Computed values

We ran PET-OMat-S (machine-learned potential) on tetragonal Cs₂SnGeCl₆ (No. 123) and found that its E_form is -1.56 eV per atom. We ran r2SCAN+rVV10 on a sheet of Sb2Ge3O9 (P63/m) (1 layer) (remark: doubtful: it includes the strain energy of another functional's geometry) and found that its E_form is -1.59 eV per atom. We ran DFT (PBEsol) on orthorhombic TaVTi₂O₈ (No. 71) (remark: doubtful: it includes the strain energy of another functional's geometry) and found that its E_form is -2.85 eV per atom. We ran PET-MAD-S 1.6 (machine-learned potential) on monoclinic HfZr₂Ti₃N₆ (No. 8) and found that its E_form is -1.94 eV per atom. We ran r2SCAN meta-GGA on rhombohedral Ga₂AlInO₆ (No. 146) and found that its E_form is -2.29 eV per atom. When monoclinic HfSn₂S₅Se (No. 8) is calculated with DFT-LDA (remark: doubtful: it includes the strain energy of another functional's geometry), the E_form is -0.82 eV per atom. We ran revTPSS on YInO3 (Pm) (remark: doubtful: it includes the strain energy of another functional's geometry) and found that its E_form is -2.52 eV per atom. When a sheet of In2SeS (P21/m) (1 layer) is calculated with PET-MAD-S 1.6+D3(BJ) (machine-learned potential), the E_form is -0.55 eV per atom. When monoclinic FeMoSi₂ (No. 4) is calculated with DFT (PBEsol), the E_form is -0.44 eV per atom. We ran PET-OMat-S (machine-learned potential) on orthorhombic Ni₃Fe (No. 59) and found that its E_form is -0.07 eV per atom. When rhombohedral CdSnO₃ (No. 155) is calculated with r2SCAN+D3(BJ) (remark: doubtful: it includes the strain energy of another functional's geometry), the E_form is -1.68 eV per atom. When a 2D form of monoclinic ZrSn₃S₈ (No. 10) (thickness 1 layer) is calculated with PBE+D3(BJ), the E_form is -0.69 eV per atom. When monoclinic CoNiSi₄ (No. 12) is calculated with SevenNet-0 (machine-learned potential), the E_form is -0.44 eV per atom. We ran PBE+D3(BJ) on a sheet of PtAsBr (P3m1) (1 layer) and found that its E_form is -0.22 eV per atom. When B19 TiPt (Pmma) is calculated with PET-OMAD-S (machine-learned potential), the E_form is -0.95 eV per atom. When monoclinic Ge₉Sn₂C (No. 8) is calculated with DFT (PBEsol), the E_form is 0.20 eV per atom.